{"formula": "INT1 for F⁻-mediated Ta–O bond cleavage in TaO(OH)2–OTaO(OH)2 (Ta2O5 cluster model) in water", "case": "4 further explicit waters, etchant at 1 mol/L, a path on which the metal first binds the new group; at this point: with the bond whole and a new group other than water on the metal", "xc": "ωB97M-V/SMD//B3LYP-D4", "bond order (Wiberg) of the Ta–O linkage to the departing fragment": 1.07, "IAO charge on the central Ta atom [e]": 2.00, "q_IAO(leaving O) [e]": -0.81, "WBI of the newly formed Ta–F bond": 0.56}
{"formula": "the first transition state in the aqueous cleavage of the Ta-O bond of TaO(OH)2-OTaO(OH)2 (a cluster model of Ta2O5) by F⁻", "case": "2 further explicit waters, etchant at 1 mol/L, a path on which the metal first binds the new group; at this point: Ta-F forms", "xc": "ωB97M-V/SMD//B3LYP-D4", "bond order (Wiberg) of the Ta–O linkage to the departing fragment": 1.02, "IAO charge on the central Ta atom [e]": 1.98, "q_IAO(leaving O) [e]": -0.84, "Wiberg bond order of the Ta–F bond being formed": 0.07}